DFT-PBEsol gives tetragonal ordered Sc0.5Al0.5N in P4/mmm, no. 123 (uniaxial strain ε = +3.6% along [110]) a calculated energy band gap of 0.60 eV.